Ga$_{7}$BP$_{8}$ (space group Pm, monoclinic), in the Ga$_{7}$BAs$_{8}$ lattice by HSE06@PBE → theoretical band gap 1.53 eV
AuPb$_{2}$Ga$_{2}$ (space group Aea2, orthorhombic), in the AuPb$_{2}$Sn$_{2}$ lattice by DFT (PBEsol) → theoretical band gap 0.00 eV
Zn2SSe (space group P3m1), +4.5% biaxial strain in the (0001) plane, other dimensions held by HSE06@PBE → theoretical band gap 2.27 eV
Ag$_{5}$LiF$_{6}$ (space group P$\bar{3}$m1, trigonal) by PW91 → theoretical band gap 0.00 eV